When P on O's site in α-quartz SiO2 in P3221 (charge +1, spin 1, about C1 symmetry) is calculated with DFT-HSE06 (remark: the ground state is unsure), the N↑ − N↓ summed over all O atoms is 0.34 electrons, the N↑ − N↓ summed over all P atoms is 1.55 electrons and the N↑ − N↓ summed over all Si atoms is 0.11 electrons.